Simulation summary

crystal  space group  functional  result
hexagonal MgBr2  #186  PET-OMAD-S+D3(BJ) (machine-learned potential)  volume 24.8 Å³/atom
monoclinic Ta5NbC3  #8  HISS  N(E) within ~0.4 eV of EF 0.275 states/eV per atom; enthalpy of mixing ΔH_mix from the P-31m end members Nb2C and Ta2C -1.998 meV/atom
rhombohedral BaAgCl6  #166  PET-MAD-S 1.6 (machine-learned potential)  arithmetic mean of the Voigt and Reuss shear moduli 12.88 GPa; modulus of elasticity (Hill average) 33.63 GPa; second-order elastic constant C11 35.31 GPa; second-order elastic constant C12 18.48 GPa; second-order elastic constant C13 25.05 GPa; second-order elastic constant C33 70.00 GPa
cubic KCaIrH6  #216  RPA@r2SCAN  enthalpy of formation -0.51 eV/atom